DFT results

- ordered Mg0.5Zn0.5O [Pmma], (100)-oriented surface, 6.4 Å thin film: LDA ionization potential (IP) 5.51 eV
- LaYAsSb [R3m], (11-20)-oriented surface, 4.3 Å thin film: r2SCAN calculated minimum direct band gap 1.263 eV
- Ni (nickel), Re_Ni, substitution level 1/27: r2SCAN+rVV10 energy of substitution 0.52 eV
- CrIr [P-6m2]: LDA density of states N(E) averaged over approximately EF ± 0.2 eV 0.913 states/eV per atom, Fermi velocity averaged over the Fermi surface 4.057 10⁵ m/s